Simulation summary

PBEsol gives CaCd$_3$ (#221) a density of 6.619 g/cm³, a mean distance to the nearest neighbour of 3.223 Å, a lattice constant a of 4.558 Å and a mean distance from the Cd site to its 12 nearest neighbours of 3.223 Å.
r²SCAN gives dilithium metasilicate (#9) a density of 2.550 g/cm³, a mean distance to the nearest neighbour of 1.713 Å, a lattice constant a of 5.194 Å, a lattice constant b of 9.374 Å, a lattice constant c of 4.983 Å and a β of the conventional cell of 105.0 °. Experiment gives Li2SiO3 (Cmc21) a density of 2.52 g/cm³ (298 K).
r²SCAN predicts that zinc-blende BP (F-43m) (-1% biaxial strain in the (110) plane) has a density of 3.035 g/cm³, a mean distance to the nearest neighbour of 1.946 Å, a shortest distance from P to its first shell of neighbours of 1.946 Å, a longest distance from P to its first shell of neighbours of 1.956 Å and a strain normal to the (110) plane of 0.237 %. When unstrained BP (sphalerite, F-43m) is measured, the density is 2.9 g/cm³ (low-temperature form).
r²SCAN gives CaRh3Ga2 (P6/mmm) a density of 7.904 g/cm³, a mean distance to the nearest neighbour of 2.610 Å, a lattice constant a of 5.605 Å, a lattice constant c of 3.770 Å and a mean distance from the Ca site to its 20 nearest neighbours of 3.374 Å.
r²SCAN+D3(BJ) gives germanium monophosphide (#12) a density of 3.973 g/cm³, a mean distance to the nearest neighbour of 2.336 Å and a mean distance from Ge to its 4 nearest neighbours of 2.363 Å. Experimentally, GeP (tetragonal high-pressure phase (distorted NaCl), quenched, I4mm) has a density of 4.9 g/cm³ (X-ray density).
r²SCAN gives V$_4$AlMo$_3$ (#69) a density of 7.516 g/cm³, a mean distance to the nearest neighbour of 2.632 Å, a lattice constant a of 6.133 Å, a lattice constant b of 8.557 Å, a lattice constant c of 8.733 Å and a mean distance from the Al site to its 8 nearest neighbours of 2.650 Å.
HSE06 predicts that Pb$_3$Zn$_2$Te$_5$ (#119) has a density of 5.886 g/cm³, a mean distance to the nearest neighbour of 2.877 Å, a lattice constant a of 4.621 Å, a lattice constant c of 36.74 Å and a mean distance from the Pb site to its 4 nearest neighbours of 3.132 Å.
rev-vdW-DF2 gives Mg$_2$In$_2$Se$_3$Te$_2$ (#164) a density of 4.976 g/cm³, a mean distance to the nearest neighbour of 2.678 Å, a lattice constant a of 4.183 Å, a lattice constant c of 16.96 Å and a mean distance from the In site to its first shell of neighbours of 2.534 Å.
r²SCAN predicts that AuInSn (#131) has a density of 9.762 g/cm³, a mean distance to the nearest neighbour of 2.876 Å, a lattice constant a of 4.655 Å, a lattice constant c of 6.759 Å and a shortest distance from Au to another atom of 2.876 Å.
HSE06 gives Sr$_3$Mn$_2$O$_8$ (#166) a density of 4.644 g/cm³, a mean distance to the nearest neighbour of 1.856 Å, a lattice constant a of 5.546 Å, a lattice constant c of 20.17 Å and a mean distance from Sr to its 6 nearest neighbours of 2.646 Å.
r²SCAN predicts that CaHfPt$_2$Sn (#119) has a density of 11.03 g/cm³, a mean distance to the nearest neighbour of 2.782 Å, a lattice constant a of 4.309 Å, a lattice constant c of 11.80 Å and a mean distance from the Hf site to its 8 nearest neighbours of 2.883 Å.
r²SCAN gives MgZn$_3$Se$_4$ (#215) a density of 4.722 g/cm³, a mean distance to the nearest neighbour of 2.474 Å, a lattice constant a of 5.735 Å, a mean distance from Zn to its 4 nearest neighbours of 2.464 Å and a mean distance from Mg to its 4 nearest neighbours of 2.543 Å.
PBEsol gives HgAlTlSnBr$_4$ (#8) a density of 5.966 g/cm³, a mean distance to the nearest neighbour of 2.873 Å, a lattice constant a of 12.97 Å, a lattice constant b of 4.358 Å, a lattice constant c of 9.359 Å and a β of the conventional cell of 113.7 °.
r²SCAN predicts that WAg$_2$Cu (#139) has a density of 12.55 g/cm³, a mean distance to the nearest neighbour of 2.781 Å, a lattice constant a of 3.962 Å, a lattice constant c of 7.809 Å and a mean distance from the Ag site to its 12 nearest neighbours of 2.788 Å.
r²SCAN gives Ba$_2$NaIn (#225) a density of 4.082 g/cm³, a mean distance to the nearest neighbour of 3.791 Å, a lattice constant a of 8.755 Å and a mean distance from the Na site to its 8 nearest neighbours of 3.791 Å.
HSE06 predicts that Ba2AlTaO6 (Fm-3m) has a density of 7.630 g/cm³, a mean distance to the nearest neighbour of 2.146 Å, a lattice constant a of 7.957 Å and a mean distance from the Ta site to its 6 nearest neighbours of 2.003 Å.
HSE06 gives K$_3$OCl (#127) a density of 2.057 g/cm³, a mean distance to the nearest neighbour of 2.749 Å, a lattice constant a of 7.203 Å, a lattice constant c of 5.253 Å and a mean distance from the Cl site to its 12 nearest neighbours of 3.656 Å.
r²SCAN gives NbAl (P63/mmc) a density of 5.786 g/cm³, a mean distance to the nearest neighbour of 2.866 Å, a lattice constant a of 2.930 Å, a lattice constant c of 9.257 Å and a mean distance from the Nb site to its 12 nearest neighbours of 2.898 Å.
r²SCAN gives Ti$_3$Pd$_2$ (#139) a density of 7.375 g/cm³, a mean distance to the nearest neighbour of 2.659 Å, a lattice constant a of 3.192 Å, a lattice constant c of 15.75 Å and a mean distance from the Ti site to its first shell of neighbours of 2.890 Å.
r²SCAN gives CaPbCl$_4$ (#123) a density of 4.009 g/cm³, a mean distance to the nearest neighbour of 2.944 Å, a lattice constant a of 4.838 Å, a lattice constant c of 6.885 Å and a mean distance from the Ca site to its 8 nearest neighbours of 2.931 Å.
r²SCAN gives ScCu$_2$ (#191) a density of 6.148 g/cm³, a mean distance to the nearest neighbour of 2.553 Å, a lattice constant a of 4.158 Å, a lattice constant c of 3.104 Å and a mean distance from the Cu site to its 3 nearest neighbours of 2.401 Å.
r²SCAN predicts that Mg6Ag2Pd (P-3m1) has a density of 4.627 g/cm³, a mean distance to the nearest neighbour of 2.758 Å, a lattice constant a of 4.714 Å, a lattice constant c of 8.727 Å and a mean distance from the Ag site to its 14 nearest neighbours of 3.074 Å.
r²SCAN gives Fr$_2$AgYBr$_2$Cl$_4$ (#139) a density of 4.760 g/cm³, a mean distance to the nearest neighbour of 2.921 Å, a lattice constant a of 7.663 Å, a lattice constant c of 11.22 Å and a mean distance from the Y site to its 6 nearest neighbours of 2.689 Å.
r²SCAN predicts that copper germanium sulphide (#157) has a density of 4.429 g/cm³, a mean distance to the nearest neighbour of 2.232 Å, a lattice constant a of 6.455 Å, a lattice constant c of 6.150 Å and a shortest distance from Cu to another atom of 2.230 Å. Measurements on Cu2GeS3 (cubic, F-43m) find a density of 4.45 g/cm³ (experimental, not X-ray).